Simulation summary

[DFT (r2SCAN)] dinickel silicide (Pnma, orthorhombic), vacancy-mediated Co diffusion, replacing nickel, paired with a nickel vacancy, b the shortest and c the longest axis (remark: not checked against measurements): solute–vacancy binding energy (positive = attractive) = 0.01 eV
[DFT (r2SCAN)] Al1 Sc1 (Pm-3m, cubic), vacancy-mediated Ge diffusion, initial configuration Ge on Sc site plus V(Sc), ground-state pair has Ge shifted to the Al site (remark: not checked against measurements; the host rearranges differently round the pair and the lone vacancy): solute–vacancy binding energy (positive = attractive) = 0.62 eV
[RPBE on r2SCAN geometries] Ru1 Ti1 (Pm-3m, cubic), vacancy-mediated Be diffusion, occupying the Ru lattice site, associated with a missing Ru atom (remark: not checked against measurements; a structure wasn't relaxed in its final electronic state): solute–vacancy binding energy (positive = attractive) = 0.00 eV
[optB86b-vdW on r2SCAN geometries] titanium disilicide (Cmcm, orthorhombic), vacancy-mediated Al diffusion, on the Si site, paired with a V_Si, axes a < c < b (remark: not checked against measurements): solute–vacancy binding energy (positive = attractive) = -0.06 eV
[PBEsol on r2SCAN geometries] OsAl (Pm-3m), Au migration by the vacancy mechanism, on Os's site, paired with a vacancy of Os (remark: not checked against measurements): solute–vacancy binding energy (positive = attractive) = 0.25 eV
[RPBE on r2SCAN geometries] Ti2CN (I41/amd), Zr migration by the vacancy mechanism, an ordered alloy, on Ti's site, paired with a vacancy of Ti (remark: not checked against measurements): solute–vacancy binding energy (positive = attractive) = 0.13 eV
[optB86b-vdW on r2SCAN geometries] IrO2 (P42/mnm), Cr migration by the vacancy mechanism, on Ir's site, paired with a vacancy of Ir (remark: not checked against measurements): solute–vacancy binding energy (positive = attractive) = 0.00 eV
[DFT (r2SCAN)] hafnium nitride (Fm-3m, cubic), vacancy-mediated Ir diffusion, occupying the Hf lattice site, associated with a missing Hf atom (remark: not checked against measurements): solute–vacancy binding energy (positive = attractive) = 0.07 eV
[optB86b-vdW on r2SCAN geometries] AuAl2 (Fm-3m), Pt migration by the vacancy mechanism, starting from Pt on Al's site and a vacancy of Al, whose lowest pair has Pt moved to Au's site (remark: not checked against measurements; the host rearranges differently round the pair and the lone vacancy): solute–vacancy binding energy (positive = attractive) = 0.77 eV
[optB86b-vdW on r2SCAN geometries] titanium monosilicide (Pnma, orthorhombic), vacancy-mediated Ni diffusion, Si-site substitution plus Si vacancy, b < c < a cell convention (remark: not checked against measurements): solute–vacancy binding energy (positive = attractive) = 0.10 eV
[DFT (r2SCAN)] Al1 C1 Ta2 (P6_3/mmc, hexagonal), vacancy-mediated Sb diffusion, occupying the Al lattice site, associated with a missing Al atom (remark: not checked against measurements): solute–vacancy binding energy (positive = attractive) = 0.54 eV
[optB86b-vdW on r2SCAN geometries] Al3 Ni2 (P-3m1, trigonal), vacancy-mediated Zr diffusion, occupying the Al lattice site, associated with a missing Al atom (remark: not checked against measurements; the host rearranges differently round the pair and the lone vacancy; in the lowest pair an atom of Ni has filled the Al vacancy and left its own site empty): solute–vacancy binding energy (positive = attractive) = 0.93 eV
[RPBE on r2SCAN geometries] MoC (P-6m2), Ga migration by the vacancy mechanism, on C's site, paired with a vacancy of C (remark: not checked against measurements): solute–vacancy binding energy (positive = attractive) = 0.32 eV
[RPBE on r2SCAN geometries] niobium diboride (P6/mmm, hexagonal), vacancy-mediated Ag diffusion, occupying the Nb lattice site, associated with a missing Nb atom (remark: not checked against measurements): solute–vacancy binding energy (positive = attractive) = 0.06 eV
[PBEsol on r2SCAN geometries] Al3 Ru2 (I4/mmm, tetragonal), vacancy-mediated Ti diffusion, occupying the Ru lattice site, associated with a missing Ru atom (remark: not checked against measurements; a structure wasn't relaxed in its final electronic state): solute–vacancy binding energy (positive = attractive) = 0.02 eV
[DFT (r2SCAN)] titanium carbide (Fm-3m, cubic), vacancy-mediated Fe diffusion, occupying the C lattice site, associated with a missing C atom (remark: not checked against measurements): solute–vacancy binding energy (positive = attractive) = 0.11 eV
[RPBE on r2SCAN geometries] tantalum hemicarbide (P-3m1, trigonal), vacancy-mediated Os diffusion, occupying the Ta lattice site, associated with a missing Ta atom (remark: not checked against measurements): solute–vacancy binding energy (positive = attractive) = 0.37 eV
[optB86b-vdW on r2SCAN geometries] Al1 Mo3 (Pm-3n, cubic), vacancy-mediated Ca diffusion, occupying the Mo lattice site, associated with a missing Mo atom (remark: not checked against measurements): solute–vacancy binding energy (positive = attractive) = 1.69 eV
[DFT (r2SCAN)] zirconium carbide (Fm-3m, cubic), vacancy-mediated Ir diffusion, occupying the Zr lattice site, associated with a missing Zr atom (remark: not checked against measurements): solute–vacancy binding energy (positive = attractive) = 2.03 eV
[PBEsol on r2SCAN geometries] PtAl2 (Fm-3m), Mn migration by the vacancy mechanism, on Al's site, paired with a vacancy of Al (remark: not checked against measurements): solute–vacancy binding energy (positive = attractive) = -0.01 eV
[RPBE on r2SCAN geometries] tantalum diboride (P6/mmm, hexagonal), vacancy-mediated Ga diffusion, occupying the Ta lattice site, associated with a missing Ta atom (remark: not checked against measurements): solute–vacancy binding energy (positive = attractive) = 0.21 eV
[RPBE on r2SCAN geometries] iridium monosilicide (Pnma, orthorhombic), vacancy-mediated Zn diffusion, replacing silicon, paired with a silicon vacancy, b the shortest and c the longest axis (remark: not checked against measurements): solute–vacancy binding energy (positive = attractive) = 0.24 eV
[optB86b-vdW on r2SCAN geometries] ruthenium monosilicide (Pm-3m, cubic), vacancy-mediated Co diffusion, occupying the Si lattice site, associated with a missing Si atom (remark: not checked against measurements; a structure wasn't relaxed in its final electronic state; may not be converged with the cell's size): solute–vacancy binding energy (positive = attractive) = 0.10 eV
[RPBE on r2SCAN geometries] TaN (P-62m), K migration by the vacancy mechanism, on Ta's site, paired with a vacancy of Ta (remark: not checked against measurements; may not be converged with the cell's size): solute–vacancy binding energy (positive = attractive) = 0.95 eV
[optB86b-vdW on r2SCAN geometries] titanium diboride (P6/mmm, hexagonal), vacancy-mediated Bi diffusion, occupying the Ti lattice site, associated with a missing Ti atom (remark: not checked against measurements; may not be converged with the cell's size): solute–vacancy binding energy (positive = attractive) = 0.78 eV
[DFT (r2SCAN)] divanadium nitride (P-31m, trigonal), vacancy-mediated Au diffusion, occupying the V lattice site, associated with a missing V atom (remark: not checked against measurements; the host rearranges differently round the pair and the lone vacancy): solute–vacancy binding energy (positive = attractive) = 1.09 eV
[optB86b-vdW on r2SCAN geometries] niobium nitride (P-6m2, hexagonal), vacancy-mediated In diffusion, occupying the N lattice site, associated with a missing N atom (remark: not checked against measurements): solute–vacancy binding energy (positive = attractive) = 0.67 eV
[DFT (r2SCAN)] diniobium nitride (P-31m, trigonal), vacancy-mediated Sn diffusion, occupying the Nb lattice site, associated with a missing Nb atom (remark: not checked against measurements; the host rearranges differently round the pair and the lone vacancy): solute–vacancy binding energy (positive = attractive) = 0.65 eV
[PBEsol on r2SCAN geometries] zirconium nitride (Fm-3m, cubic), vacancy-mediated Mg diffusion, occupying the Zr lattice site, associated with a missing Zr atom (remark: not checked against measurements): solute–vacancy binding energy (positive = attractive) = 0.05 eV
[optB86b-vdW on r2SCAN geometries] ruthenium aluminide (Pm-3m, cubic), vacancy-mediated La diffusion, initial configuration La on Ru site plus V(Ru), ground-state pair has La shifted to the Al site (remark: not checked against measurements; the host rearranges differently round the pair and the lone vacancy): solute–vacancy binding energy (positive = attractive) = 0.83 eV
[DFT (r2SCAN)] Al1 Ir1 (Pm-3m, cubic), vacancy-mediated Re diffusion, occupying the Ir lattice site, associated with a missing Ir atom (remark: not checked against measurements; the ideal crystal is unstable in this method; may not be converged with the cell's size): solute–vacancy binding energy (positive = attractive) = -0.24 eV
[PBEsol on r2SCAN geometries] molybdenum mononitride (Pnma, orthorhombic), vacancy-mediated Nb diffusion, Mo-site substitution plus Mo vacancy, b < c < a cell convention (remark: not checked against measurements; the perfect host can distort, which makes this less sure): solute–vacancy binding energy (positive = attractive) = 0.16 eV